CaIn2Ge2 [#164], Na_Ca, sublattice concentration 1/6
functional: r²SCAN+SOC
substitutional energy: 1.41 eV

BaTiO3 [#38], Se_Ti, sublattice concentration 1/6
functional: GGA-PBEsol
substitutional energy: 7.50 eV

NbIr3 [Pm-3m], Mg substituting for Ir, 1 in 24
functional: GGA-PBEsol
substitutional energy: 1.26 eV

Na3GaF6 [#148], Zn_Ga, sublattice concentration 1/4
functional: r²SCAN+rVV10
substitutional energy: 4.56 eV

La3CuSiS7 [#173], Se_S (site 3 of 3), sublattice concentration 1/28
functional: SevenNet-l3i5 (machine-learned potential)
substitutional energy: 0.46 eV

MgLa2CBi [#123], Cd_Mg, sublattice concentration 1/6
functional: HSE06
substitutional energy: 0.43 eV

pyrochlore Lu2Ir2O7, P_O (next to 4 Lu), sublattice concentration 1/28
functional: GAM
substitutional energy: 8.59 eV

Ta2Co [#140], Ir_Co, sublattice concentration 1/8
functional: LDA
remark: doubtful: it includes the strain energy of another functional's geometry
substitutional energy: -0.31 eV

Ag2ZnGeTe4 [#121], I_Te, sublattice concentration 1/16
functional: PET-MAD-S 1.6 (machine-learned potential)
substitutional energy: 0.06 eV

zinc-blende CdS, Re_Cd, sublattice concentration 1/16
functional: PET-MAD-S 1.6 (machine-learned potential)
substitutional energy: 4.39 eV

wurtzite-derived BeSiN2, Rh_Si, sublattice concentration 1/8
functional: HSE06
substitutional energy: 7.35 eV

wurtzite AlN, Ge_N, sublattice concentration 1/24
functional: r²SCAN
substitutional energy: 8.95 eV

ordered La4Ge2.5Sn0.5 [#82], As_Ge (site 1 of 2), sublattice concentration 1/10
functional: SevenNet-0 (machine-learned potential)
substitutional energy: -1.19 eV

anti-ThCr2Si2-type La2BiO2, B_O, sublattice concentration 1/10
functional: LDA
remark: doubtful: it includes the strain energy of another functional's geometry
substitutional energy: 8.67 eV

RbPt2Se3 [#166], P_Se, sublattice concentration 1/12
functional: optPBE-vdW
remark: doubtful: it includes the strain energy of another functional's geometry
substitutional energy: 0.65 eV

Cd3Zn2S3Te2 [Cm], Hg substituting for Cd (site 3 of 3), 1 in 9
functional: SOGGA
substitutional energy: 0.71 eV